DFT results

Task: estimate the PBEsol result for Hf3Zr3Si2O16 (F222).
Answer: mixing enthalpy with respect to P-43m Zr3SiO8 and P-43m Hf3SiO8 0.674 meV/atom